DFT results

According to r²SCAN, an O atom (bonded to 2 In and 2 Zn; 3.26 Å from the defect) at an O vacancy holding two H (charge +2; as one H on metal and a hydroxyl; the missing O was bonded to 2 In, 1 Ga and 1 Zn; nearest metals Ga at 2.0 Å, In at 2.2 Å, Zn at 2.5 Å, In at 2.5 Å and Zn at 3.2 Å) in amorphous-phase InGaZnO4 (remark: not checked against measurements; a learned potential made the glass; without the cell's charged background, about 0.2 eV higher per unit of positive charge; with the core hole its sign may differ) has an initial-state O 1s binding-energy shift (relative to its element's mean in the defect-free film) of 0.15 eV and an initial-state O 1s binding-energy shift (relative to the same atom without the defect) of 0.22 eV.